Crystal	Symmetry	Case	Functional	²⁷Al quadrupolar coupling constant [MHz]	Site spin magnetisation (Voronoi-cell integration) [electrons]
wurtzite AlN	P63mc	B on Al's site next to Li on Al's site, charge -1, spin 1/2, about C1 symmetry, nucleus: Al with 4 N at 1.86 to 1.96 Å, 1.96 Å from the atom with the most spin	r2SCAN on HSE06 geometries	6.48	-0.001